DFT results

- InSbSn (11-20) (space group R3m), 8.5 Å thin film: DFT (PBEsol) surface formation energy 0.44 J m-2
- AgCa2In (001) (space group Pmma), 10.5 Å thin film: HSE06 hybrid DFT (remark: doubtful) DOS within ~0.2 eV of EF 0.520 states/eV per atom
- NiRb2S2 (010) (space group Immm), 10.7 Å thin film: HSE06 hybrid DFT (remark: doubtful: it includes the strain energy of another functional's geometry) surface formation energy 0.63 J m-2
- 4Hb-S2Ta (space group P6_3/mmc), N_S (site 1 of 2), site fraction 1/24: r2SCAN+D3(BJ) lattice parameter a 3.336 Å, length of lattice vector c 23.72 Å, mean dopant–neighbour distance over the 3 closest atoms 2.010 Å, ΔV_atom/V_atom -0.435 %
- CuFe2S3 (space group Pnma), Cl_S (next to 2 Cu and 2 Fe), site fraction 1/12: optB88-vdW electron spin polarization in an energy window around EF -0.86 %, net spin magnetization integrated over the cell 0.530 Bohr magnetons, highest spin moment of any atom 0.086 Bohr magnetons
- GeS, V_Ge^0 in a sheet, 32-atom supercell: HISS (remark: doubtful) electron affinity χ 6.32 eV
- CdRb2S4Zn2 (space group C2/m): r2SCAN+D4 ΔEf -1.14 eV atom⁻¹
- ordered NbMoS1.5Se2.5 (space group P3m1), Ta_Nb (site 2 of 2), site fraction 1/6: DFT-LDA (remark: doubtful: it includes the strain energy of another functional's geometry) substitutional energy 0.10 eV
- Ta5TiFe2 (space group P-4m2): DFT (PBEsol) calculated band gap Eg 0.00 eV
- AlCaPdSi2 (100) (space group I-4m2), 6.1 Å thin film: MACE-MPA-0 (machine-learned potential) surface formation energy 1.07 J m-2
- Cd2Cu6Mg2PdPt (space group R3m): r2SCAN meta-GGA crystallographic density Dx 8.880 g/cc, mean NN distance 2.609 Å, lattice parameter a 4.892 Å, length of lattice vector c 25.88 Å, average nearest-neighbor distance around Mg (CN = 16) 2.978 Å, average nearest-neighbor distance around Cd (CN = 16) 2.979 Å
- Ca2In3 (space group Fdd2): r2SCAN meta-GGA ΔEf -0.53 eV atom⁻¹